Simulation summary

AgAuNi10 (C2/m) by DFT-LDA (remark: doubtful: it includes the strain energy of another functional's geometry) → energy of mixing from AuNi5 and AgNi5 in the Cmmm structure -1.565 meV/atom